Simulation summary

We ran r2SCAN+rVV10 on KLaSe4 (P4/nbm) and found that its conduction-band effective mass is 0.55 m_0.